| formula | symmetry | system | method | strain energy [meV atom⁻¹] | average in-plane normal stress (+ tensile, − compressive) [GPa] |
|---|---|---|---|---|---|
| CdHgS₆Zr₂ | R32 | under biaxial strain of -1.6% in the (0001) plane | DFT-PBEsol | 5.375 | -2.396 |